Computed values

According to HSE06, the (001) surface of Ba2ZrF8 (Pnma) (ending in F over 2 F, from the bulk band edges) has a conduction band minimum below the vacuum level of 0.9 eV. At the HSE06 level, cadmium on the arsenic site in CaAl2Si2-type Cd2BaAs2 (remark: further charges may be stable) shows an acceptor ionization energy (0/-) of 0.87 eV and a (0/-) defect level below the bottom of the conduction band of 0.11 eV. According to r2SCAN+rVV10, an orthorhombic TlF(001) slab (Pbcm) (top layer TlF, then TlF) has an outward displacement of the outermost Tl atoms relative to the slab centre of 0.02 Å and an outward displacement of the outermost F atoms relative to the slab centre of -0.09 Å. According to r2SCAN+rVV10, orthorhombic YTe3 (Cmcm) has a shortest Te–Te bond length of 3.05 Å and an Y–Te nearest-neighbor distance of 3.19 Å. According to r2SCAN+rVV10, an orthorhombic ZnBaS2(001) slab (Pnma) (top layer S, then Ba) has a surface energy σ of 0.7 J m-2. According to r2SCAN+rVV10 with HSE06 band edges, Mg on Al's site in SrAl2Se4 (Cccm) has a number of unpaired spins in charge state +1 of 0.00, a number of unpaired spins in charge state 0 of 1 and a number of unpaired spins in charge state -1 of 0.00. According to DD-RSH-CAM, carbon on the oxygen site in monazite-type BiPO4 (P2_1/c) (Wyck. 4e, frac. coords [0.35, 0.6, 0.04]) (remark: further charges may be stable) has a (4+/0) defect level above the top of the valence band of 3.61 eV, a (4+/0) defect level below the bottom of the conduction band of 2.88 eV, a (0/2-) defect level above the top of the valence band of 3.62 eV and a (0/2-) defect level below the bottom of the conduction band of 2.87 eV. At the r2SCAN level, the gold–vacancy pair moving on the tantalum sublattice in hexagonal TaN (P-6m2) (WC-type) shows a ΔEm for migration in the (0 0 1) plane of 3.10 eV, a highest saddle-point energy for solute jumps of 2.05 eV and a migration barrier ΔEm in all three dimensions (upper limit) of 4.25 eV. According to r2SCAN, an orthorhombic RhNb(100) slab (Pmma) (top layer RhNb, then RhNb) has an isotropic surface stress f (tensile positive) of 4.1 N/m. According to r2SCAN with HSE06 band edges, Al on Sn's site in CaSn(BO3)2 (R-3) (remark: further charges may be stable) has a free-to-bound emission linewidth at room temperature (electron capture in charge state 0) of 0.86 eV. At the r2SCAN with HSE06 band edges level, oxygen on the phosphorus site in chalcopyrite Ga2AsP (at the chemical potential limit most favorable to the defect) shows a formation energy (EF = Eg/2) of 2.33 eV. At the r2SCAN+U level, a triclinic Ni9O10(2-21) slab (P-1) (top layer O, then Ni9O8) shows a bulk CBM minus lowest unoccupied surface-state energy of 0.26 eV and an isotropic surface stress f (tensile positive) of 3.3 N/m. According to r2SCAN with HSE06 band edges, Al on Si's site in 4H-SiC (P63mc) (site 2b at 1/3 2/3 0.25) (remark: further charges may be stable) has a number of unpaired spins in charge state 0 of 1 and a number of unpaired spins in charge state -1 of 0.00. At the r2SCAN+rVV10 level, trigonal GaInSeS (P3m1) shows a layer strain upon isolation from the bulk of -0.2 %, an interlayer spacing in the crystal of 8.11 Å and a closest interlayer contact distance of 3.83 Å. At the r2SCAN with HSE06 band edges level, a hydrogen interstitial in triclinic TiCa4N4 (P-1) (remark: further charges may be stable) shows a (+/-) defect level above the top of the valence band of 1.40 eV and a (+/-) defect level below the bottom of the conduction band of 1.08 eV. At the r2SCAN level, a hexagonal CrSi2(10-10) slab (top layer a half-occupied layer of Si, then Cr, from the bulk band edges) shows an ionization potential (IP) of 4.5 eV.